DFT results

Crystal, Symmetry, Case, Theory, Remark, Result
C2CuN2Se2, C2/m, -, HSE03, -, magnetic moment 0.14 μ_B/atom
CuBSSe, Cc, P = 4 GPa, HSE06 hybrid DFT, -, CBM effective mass 0.38 m_e
NbSBr2, C2, -, HSE06+D3, doubtful, hole effective mass (harmonic mean over directions) 7.408 m_e
La4PdAg3, Pmm2, -0.75% isotropic strain within the (001) plane, HSE06 hybrid DFT, -, density of states within about 0.2 eV of the Fermi energy 0.749 states/eV per atom; E_strain 0.495 meV/atom; avg. in-plane stress (+ = tension) -0.366 GPa
NaNCO, Cmcm, -, rVV10, -, theoretical bandgap energy 4.40 eV
TlCuBrI, P3m1, -, HSE06 hybrid DFT, -, CBM effective mass 0.56 m_e
Zr2TiS3Se3, R3, -, HSE06+D3, -, a-axis length 6.297 Å; lattice parameter c 18.34 Å; density 4.457 g/cm3; avg. NN distance r_NN 2.503 Å; shortest S nearest-neighbour distance 2.447 Å; maximum first-shell S–neighbour separation r_max 2.535 Å
ScNiGa, P-62m, "under uniaxial strain of +3% in the [1-100] direction, other dimensions fixed", vdW-DF2, -, theoretical bandgap energy 0.00 eV
TlGaSTe, P3m1, -, DFT-LDA, -, V/N 27.6 Å3/atom
CaTe2O5, C2/c, -, HSE06 hybrid DFT, -, theoretical minimum direct energy gap 4.494 eV
V3GeO8, Immm, -, r2SCAN meta-GGA, -, density of states within about 0.4 eV of the Fermi energy 0.241 states/eV per atom; electron spin polarization in an energy window around E_F 99.83 %; maximum site-projected spin moment 1.089 Bohr magnetons
LaP, Fm-3m, constrained to the AmP lattice, AM05, -, density of states within about 0.2 eV of the Fermi energy 0.162 states/eV per atom; average electron speed at the Fermi level 3.803 10⁵ m/s
CsI3, R-3m, -, r2SCAN meta-GGA, -, hole effective mass (harmonic mean over directions) 1.651 m_e
Hf2Ti2N, Cmmm, -, SG4, -, V/N 16.2 Å3/atom
WPd6Ga, P4/mmm, -, HSE06 hybrid DFT, -, theoretical bandgap energy 0.00 eV
Ag2CoI4, P-42m, moments aligned in the same direction, sX-LDA, -, magnetic moment 0.43 μ_B/atom